Computed values

formula  space group  system  theory  remark  max. atomic spin moment ms [μ_B]
(101̄0) L11 NiCu surface  -  4.3 Å thick film  GGA-PBEsol  doubtful  0.567
GdCl₃  P6₃/m  -  revPBE  -  6.943
BiFe2AlO6  R3  -  MS2  -  3.942
(112̄0) AgCrS₂ surface  R3m  6.9 Å thick film  GGA-PBE  -  2.943
MnBi₂Te₄  -  nanosheet  GGA-PBE  -  4.550
NaRuO2  R-3m  -  optB88-vdW  -  0.858
Zr₂HfGeO₈  I4̄  N-on-O substitution (NO) (3-fold site), 1/16 substitution  GGA-PBEsol  doubtful  0.493
NaH₂As₃O₉  P1̄  neutral As vacancy (VAs) (site 1 of 3), 30-atom simulation cell  GGA-PBEsol  doubtful  0.829